Simulation summary

## Ni3Fe, (111) film, about 8 Å thick
DFT (PBEsol) results
mean density of states in a window of roughly ±0.2 eV centred on E_F: 0.818 states/eV per atom
largest on-site spin moment: 2.912 Bohr magnetons

## Cd3ZnO4 (C2/m), (010) surface, 8.2 Å film
DFT (PBE) results
nearest-neighbor distance averaged over all atoms: 2.151 Å
height difference between the highest and lowest nuclei in the film: 6.617 Å
shortest nearest-neighbor distance: 1.910 Å

## In2SeS (P-3m1, no. 164), two-dimensional structure, N = 3 layers
HSE06@PBE results
calculated VBM–CBM gap: 1.6 eV

## elpasolite Rb2NaYF6 (Fm-3m, no. 225), Sc-for-Y substitution, 1 of 4 replaced
PBEsol0 results
calculated maximum bandgap in the neighbourhood of the Fermi energy: 9.613 eV
calculated gap between the highest occupied and lowest unoccupied levels: 9.613 eV

## Cu, film with its surfaces parallel to the (110) planes, around 9 angstroms thick, outermost copper swapped out for gold
optB88-vdW results
remark: doubtful
mean density of states in a window of roughly ±0.2 eV centred on E_F: 0.282 states/eV per atom

## delafossite AgCrO2, Pb-for-Ag substitution, 1 of 7 replaced
DFT (PBE) results
remark: not the ground state
a: 3.008 Å
c: 19.24 Å
average bond length at the dopant site (2 nearest neighbors): 2.335 Å
atomic volume change ΔΩ/Ω_0: 2.080 %

## β-Ge3N4 (P63/m, no. 176), (0001) surface, film 4.6 angstroms in thickness
PET-OMat-S+D3(BJ) (machine-learned potential) results
specific surface energy: 2.3 J/m^2

## WMo2Si6 (C222), neutral Mo-on-W antisite, 36-atom cell, from the pure elements
MACE-MPA-0 (machine-learned potential) results
E_form: -0.6 eV

## NaLaOSe (R3m, no. 160), (11-20) surface, film 8.0 angstroms in thickness
DFT (r2SCAN) results
electron affinity (EA): 2.0 eV

## Zn2SeTe (P3m1), (11-20) surface, 4.1 Å film
DFT (PBEsol) results
calculated VBM–CBM gap: 2.7 eV
experimental value: bulk ZnSe0.5Te0.5 (alloy, F-43m): band gap 2.12 eV

## WMo (Cmmm), (100) surface, 9.5 Å film
vdW-DF-cx results
E_vac − E_F: 3.5 eV

## In3Al2As2Sb3 (Imm2, no. 44), (100) surface, film 4.4 angstroms in thickness
rev-vdW-DF2 results
calculated minimum direct energy gap: 0.984 eV

## AgAl3, film with its surfaces parallel to the (010) planes, ~12 Å thick ({110} of the parent cubic lattice)
r2SCAN+rVV10 results
remark: doubtful
mean density of states in a window of roughly ±0.2 eV centred on E_F: 0.443 states/eV per atom

## CoNiAl2 (Pmm2, no. 25)
DFT (PBEsol) results
mean density of states in a window of roughly ±0.2 eV centred on E_F: 0.621 states/eV per atom
average v_F: 3.104 10⁵ m/s

## Zn6SeS2Te3 (P31m, no. 157)
DFT (PBEsol) results
effective mass of electrons: 0.11 mₑ

## BiRuO3 (R3c), neutral Ru-on-Bi antisite, 30-atom cell
DFT (PBE) results
mean radial shift ⟨Δr⟩ of the defect's first neighbours (negative if inward): -0.186 Å
largest host-atom relaxation distance: 0.420 Å

## GaP, film with its surfaces parallel to the (110) planes, around 10 angstroms thick, outermost phosphorus swapped out for antimony
DFT (PBEsol) results
E_vac − E_F: 4.1 eV

## Fe2As (P4/nmm), (100) surface, 3.6 Å film
WC results
remark: doubtful: it includes the strain energy of another functional's geometry
specific surface energy: 1.9 J/m^2

## Tl3NSeS2 (Cm, no. 8)
DFT (PBE) results
remark: doubtful: the gap is so narrow that the bands may be inverted
effective mass of electrons: 0.55 mₑ

## NiPdGe2 (Pmn21), (100) surface, 3.5 Å film
optB86b-vdW results
E_vac − E_F: 4.9 eV

## 2H-WSe2 (P63/mmc, no. 194), P-for-Se substitution, 1 of 16 replaced
DFT (LDA) results
remark: doubtful: it includes the strain energy of another functional's geometry
ΔE_sub: 1.0 eV

## Cu5Au4Zn3 (P321, no. 150)
DFT (PBEsol) results
remark: doubtful: it includes the strain energy of another functional's geometry
formation energy per atom: 0.0 eV per atom

## Y2Sc2AlIn3N8 (P2)
DFT (PBE) results
volume: 13 Å³ per atom

## MgZnCl4 (P2/m, no. 10)
PBE+D3(BJ) results
formation energy per atom: -1.6 eV per atom

## HfSSe (P3m1, no. 156), vanadium-for-Hf substitution, 1 of 9 replaced
PET-OMat-S+D3(BJ) (machine-learned potential) results
ΔE_sub: 2.7 eV

## Rb2KNaS6 (Cm, no. 8)
optB88-vdW results
volume: 27 Å³ per atom

## Mg4CoO5 (R-3m, no. 166)
DFT (PBE) results
mean density of states in a window of roughly ±0.4 eV centred on E_F: 0.232 states/eV per atom
spin polarization ratio near the Fermi energy: -99.48 %
largest on-site spin moment: 2.550 Bohr magnetons

## CuAl5 (Cmmm, no. 65)
DFT (PBEsol) results
mean density of states in a window of roughly ±0.4 eV centred on E_F: 0.371 states/eV per atom

## VMoN2 (P63/mmc, no. 194), (11-20) surface, film 5.6 angstroms in thickness
DFT (PBE) results
E_vac − E_F: 3.9 eV

## Sn2GeSeTe2 (P3m1)
DFT (PBE) results
volume: 30 Å³ per atom

## NaGaS2 (I-42d, no. 122), Cd-for-Na substitution, 1 of 8 replaced
DFT (PBEsol) results
a: 6.334 Å
c: 9.132 Å
average bond length at the dopant site (4 nearest neighbors): 2.669 Å
atomic volume change ΔΩ/Ω_0: 0.321 %

## alpha-LiH2N (I-4), C substituting for N, 12.5% C
DFT (r2SCAN) results
total spin moment m_s of the cell: 1 Bohr magnetons